Formula & Space group & Functional & Remark & Result \\
\hline
MgI2·2H2O & C2/m & HSE06 hybrid DFT & - & computed smallest direct band-gap energy Eg,dir 4.98 eV; computed band gap in the presence of spin-orbit coupling 4.74 eV; computed lowest direct bandgap including spin-orbit interaction 4.74 eV \\
monoclinic TeS2 & C2 & HSE06 hybrid DFT & - & computed smallest direct band-gap energy Eg,dir 2.23 eV; computed band gap in the presence of spin-orbit coupling 1.77 eV; computed lowest direct bandgap including spin-orbit interaction 2.16 eV \\
C17H12BrNO & P-1 & HSE06 hybrid DFT & - & computed smallest direct band-gap energy Eg,dir 3.53 eV; computed band gap in the presence of spin-orbit coupling 3.52 eV \\
CsAlSbH & R3m & HSE06 hybrid DFT & - & computed smallest direct band-gap energy Eg,dir 2.48 eV; computed band gap in the presence of spin-orbit coupling 2.20 eV; computed lowest direct bandgap including spin-orbit interaction 2.28 eV \\
monoclinic RbCoC4O4 & C2/c & HSE06 hybrid DFT & - & computed smallest direct band-gap energy Eg,dir 5.12 eV; computed band gap in the presence of spin-orbit coupling 5.12 eV \\
monoclinic CaPb2As2O6 & C2/m & HSE06 hybrid DFT & - & computed smallest direct band-gap energy Eg,dir 2.90 eV; computed band gap in the presence of spin-orbit coupling 2.57 eV; computed lowest direct bandgap including spin-orbit interaction 2.61 eV \\
alpha-B2O3 & P3121 & GW (G0W0 from r²SCAN) & - & computed smallest direct band-gap energy Eg,dir 10.55 eV; renormalisation factor Z at the valence-band maximum 0.81; quasiparticle weight at the conduction band minimum 0.85 \\
triclinic Li6Rh2O7 & P-1 & r2SCAN meta-GGA & - & computed smallest direct band-gap energy Eg,dir 0.13 eV \\
tetragonal CuGa3As2Te2 & P-4m2 & HSE06 hybrid DFT & - & computed smallest direct band-gap energy Eg,dir 0.93 eV; computed band gap in the presence of spin-orbit coupling 0.76 eV; computed lowest direct bandgap including spin-orbit interaction 0.76 eV \\
FrDyTe4 & P4/nbm & HSE06 hybrid DFT & 4f levels left out & computed smallest direct band-gap energy Eg,dir 1.34 eV; computed band gap in the presence of spin-orbit coupling 0.63 eV; computed lowest direct bandgap including spin-orbit interaction 1.28 eV \\
monoclinic BiIrBr6 & C2 & HSE06 hybrid DFT & - & computed smallest direct band-gap energy Eg,dir 2.75 eV; computed band gap in the presence of spin-orbit coupling 2.13 eV; computed lowest direct bandgap including spin-orbit interaction 2.20 eV \\
monoclinic Na2PuSe2S & C2/m & HSE06 hybrid DFT & - & computed smallest direct band-gap energy Eg,dir 1.46 eV \\